formula & symmetry & system & functional & remark & result \\
\hline
Fe (bulk) & Im-3m & etch reaction Fe(s) + 2 HCl(g) + NH3(g) → FeCl2(NH3)(g) + H2(g) & RPBE//r²SCAN+rVV10 & only r2SCAN+rVV10 has a lab check's verdict & overall reaction energy per atom removed -0.47 eV \\
bare anatase TiO2(001) & - & recoil ejection of O from the surface, kick along the outward normal to the O atom, which has 3 O-Ti bonds to the surface and lies 0.92 Å below the highest atom, 1.28 nm² cell at 0 K & HSE06 on r²SCAN geometries & not checked against measurements & frozen-geometry removal energy E_rem of neutral O 8.25 eV \\
monoclinic HfO2 & P2_1/c & Al–Al defect pair (Al_Hf–Al_Hf), overall spin moment 1 μB when the defect charge is -1, 0 μB when it is -2, metastable arrangement when it is -2 & DD-r²SCAN & one charge is never the lowest (negative U) & double acceptor level (-/2-) above E_v 1.77 eV; double acceptor level (-/2-) below E_c 4.81 eV \\
gas-phase reaction Ru(C2H5)Cp(CO)2 + C6H5OH → Ru(OC6H5)Cp(CO)2 + C2H6 & - & second reactant: a molecular model of a phenolic hydroxyl; surface modeled: an oxidised carbon mask, or a resist & PBE0-D3(BJ)//ωB97X-D3(BJ) & not checked against measurements & TS enthalpy at 298 K relative to separated reactants (singlet pathway, step 1 of 2) 132.5 kJ/mol \\
alpha-Si3N4 & - & Ce incorporated on the Si sublattice, 6c Wyckoff site, 4 N neighbors, mean distance 1.74 Å & r²SCAN with HSE06 band edges & the carriers may be the host's own; a charge may not be stable; a further charge may be stable; not checked against measurements & upper limit of the stable charge-state range 2 e \\
amorphous In-Ga-Zn-O (In:Ga:Zn = 3:1:2) & - & O atom (bonded to 1 In and 2 Ga; 3.16 Å from the defect) at an O vacancy holding two H (charge 0; as two H on metals; the missing O was bonded to 1 In and 2 Zn; nearest metals Zn at 2.0 Å, In at 2.0 Å, Zn at 2.3 Å, In at 3.2 Å and Ga at 3.5 Å) & r2SCAN meta-GGA & such values missed their lab check; a learned potential made the glass & ¹⁷O quadrupolar coupling constant C_Q 5.16 MHz; η_Q 0.29 \\
Al diffusion along the Σ13 (510)[001] symmetric tilt grain boundary in fcc Cu & - & - & RPBE & the same calculation in r2SCAN missed its lab check & segregation energy referenced to the solute's lowest-energy site in bulk Cu (negative values favor segregation) -0.09 eV \\
amorphous In-Ga-Zn-O (In:Ga:Zn = 1:4:1) & - & O atom (bonded to 1 In, 1 Ga and 1 Zn; 3.76 Å from the defect) at interstitial H (charge +1; as a hydroxyl; nearest metals Ga at 2.3 Å, In at 2.8 Å, Ga at 3.0 Å, Zn at 3.1 Å and Ga at 3.2 Å) & LAK on r²SCAN geometries & such values missed their lab check; a learned potential made the glass; includes a lasting rearrangement of the glass & ¹⁷O quadrupolar coupling constant C_Q 4.83 MHz \\
Ga2O3 in the amorphous phase & - & mean spectrum of 8 random O atoms, sample 5, generated by quenching, no defect introduced, smeared by 1 eV, energy axis anchored to the peak position measured for ZnO & LAK with a full core hole on r²SCAN geometries & not checked against measurements; a learned potential made the glass & O K-edge peak absorption cross section (single peak) 0.96 Mb \\
homogeneous gas reaction in which SiF4 and SiH2Cl2 swap ligands to yield SiHF3 and SiHCl2F & - & - & CCSD(T)//ωB97X-D3(BJ) & not checked against measurements & activation enthalpy ΔH‡ at 298 K for the singlet pathway from isolated reactants 184.4 kJ/mol \\
short-circuited Mo(110)/ZrO2(001)/Mo(110) capacitor with a polar Pca2_1 film & - & 8 cation planes thick, bcc Mo strained to fit the film, abrupt single-domain model, polarization counted from cubic fluorite, with 1/2 O removed for each outermost cation at its top interface, polarized away from the top interface & RPBE on r²SCAN+rVV10 geometries & the same calculation in HSE06 missed its lab check & electron Schottky barrier height with polarization pointing away from the interface 1.17 eV; E_C − E_F at the interface that the polarisation points towards 1.23 eV; hole SBH at the interface on the tail side of the polarization vector 2.78 eV; p-type SBH (polarization into the interface) 2.72 eV \\
interstitial O near the interface of amorphous HfO2 on amorphous InGaZn4O7 & - & 4.3 Å into the amorphous HfO2 from interface 1, bonded to 2 Hf + 1 O at charge +2, bonded to 3 Hf at charge -2 & HSE06 hybrid DFT & one site in one model; a metastable level; not converged with the cell's size; this method missed its lab check & ε(-1/-2) − E_VBM, a-InGaZn4O7 1.48 eV; thermodynamic transition level (-1/-2), energy below the conduction band minimum of amorphous InGaZn4O7 0.99 eV; ε(-1/-2) − E_VBM, a-HfO2 1.31 eV; thermodynamic transition level (-1/-2), energy below the conduction band minimum of amorphous HfO2 4.24 eV \\